DFT results

[PBEsol+DMFT] Co2 Cu3 Pt2 in C2/m, (001) in-plane biaxial strain of +0.75%: calculated band gap = 0.00 eV